DFT results

Formula	Case	Functional	Remark	Ground-state Bader charge of Cu [e]	Bader charge of Cu with the core hole (hole charge included) [e]
pristine copper (111) substrate	surface Cu atom (bonded to 9 Cu, and to 2 C of the adsorbate; 0.2 Å above the adsorbate-free surface's top heavy atom) beside the adsorbed product of the step C5H5* → C5H4* + H* (earlier: Cp is adsorbed alone), surface concentration Γ = 1.14 nm⁻²	r²SCAN on r²SCAN+rVV10 geometries	the product may have lower forms	0.14	0.64